CdHgZn2S4 (space group P3m1), +2% biaxial strain in the (10-10) plane / r2SCAN meta-GGA (remark: without LO-TO splitting) / highest zone-center phonon 325 cm⁻¹